Computed values

We ran GGA-PBE on TiSi (Cmmm) (-1.6% uniaxial strain parallel to [001]) and found that its density of states N(E) averaged over approximately EF ± 0.2 eV is 0.610 states/eV per atom and its axial stress under uniaxial loading (tensile positive) is -2.794 GPa. When ZnGeO₃ (R3m) (in the ZnSiO₃ lattice) is calculated with GGA-PBEsol, the density of states N(E) averaged over approximately EF ± 0.2 eV is 0.132 states/eV per atom. We ran RPBE on SnReTe4 (P3m1) and found that its density of states N(E) averaged over approximately EF ± 0.2 eV is 0.843 states/eV per atom. We ran GGA-PBEsol on Cd₄ZrCaSb₄ (P2/m) (-0.5% biaxial strain parallel to (001)) (remark: doubtful) and found that its density of states N(E) averaged over approximately EF ± 0.2 eV is 0.360 states/eV per atom. When TiTa (Cmmm) is calculated with GGA-PBE, the density of states N(E) averaged over approximately EF ± 0.2 eV is 1.821 states/eV per atom and the Fermi velocity averaged over the Fermi surface is 3.463 10⁵ m/s. We ran PBE+SOC on hcp La (P6₃/mmc) and found that its density of states N(E) averaged over approximately EF ± 0.2 eV is 1.954 states/eV per atom and its Fermi velocity averaged over the Fermi surface is 2.941 10⁵ m/s. We ran GGA-PBE on PtMg₂Li (Fm-3m) and found that its density of states N(E) averaged over approximately EF ± 0.2 eV is 0.373 states/eV per atom, its Fermi velocity averaged over the Fermi surface is 8.113 10⁵ m/s, its modulus of rigidity (Hill average) is 36.67 GPa, its VRH Young's modulus is 94.07 GPa, its c11 is 98.46 GPa and its c12 is 58.96 GPa. When eta-Hf3N2 (R-3m) (+2% uniaxial strain along [0001]) is calculated with r²SCAN, the density of states N(E) averaged over approximately EF ± 0.2 eV is 0.269 states/eV per atom, the energy relative to the unstrained structure is 5.721 meV atom⁻¹ and the axial stress under uniaxial loading (tensile positive) is 6.955 GPa. We ran GGA-PBE on VTiO₄ (Cmmm) and found that its density of states N(E) averaged over approximately EF ± 0.2 eV is 0.461 states/eV per atom, its spin polarisation of the electronic states near the Fermi level is 99.70 % and its largest local spin magnetic moment μ_spin is 0.929 μ_B. We ran LDA (VWN) on NbRuBa₂O₆ (P4/mmm) (+3% biaxial strain parallel to (110)) and found that its density of states N(E) averaged over approximately EF ± 0.2 eV is 0.437 states/eV per atom, its spin polarisation of the electronic states near the Fermi level is -2.65 % and its largest local spin magnetic moment μ_spin is 0.358 μ_B. When Hg₂AsBr (R-3m) (in the Hg₂PBr lattice) is calculated with PBE+D3(BJ), the density of states N(E) averaged over approximately EF ± 0.2 eV is 0.340 states/eV per atom and the Fermi velocity averaged over the Fermi surface is 6.861 10⁵ m/s. We ran r²SCAN on β-tin Si (I41/amd) and found that its density of states N(E) averaged over approximately EF ± 0.2 eV is 0.333 states/eV per atom and its Fermi velocity averaged over the Fermi surface is 13.38 10⁵ m/s. We ran r²SCAN on VWTiN₃ (Imm2) and found that its density of states N(E) averaged over approximately EF ± 0.2 eV is 0.579 states/eV per atom. We ran LDA on fcc Al (relaxed from fcc) and found that its density of states N(E) averaged over approximately EF ± 0.2 eV is 0.391 states/eV per atom, its Fermi velocity averaged over the Fermi surface is 14.51 10⁵ m/s, its modulus of rigidity (Hill average) is 31.38 GPa, its VRH Young's modulus is 83.70 GPa, its c11 is 124.1 GPa and its c12 is 63.79 GPa. Experiment gives Al (Fm-3m) a shear modulus of 26 GPa (bulk), a Young's modulus of 70 GPa (fcc), a C11 of 108 GPa (fcc) and a C12 of 60.9 GPa (fcc, single crystal). When LaScIr4 (F-43m) is calculated with GGA-PBE, the density of states N(E) averaged over approximately EF ± 0.2 eV is 0.597 states/eV per atom. When fluorite-type Sn₂Pt is calculated with LDA, the density of states N(E) averaged over approximately EF ± 0.2 eV is 0.341 states/eV per atom, the modulus of rigidity (Hill average) is 27.96 GPa, the VRH Young's modulus is 77.55 GPa, the c11 is 159.8 GPa, the c12 is 91.41 GPa and the c44 is 24.42 GPa.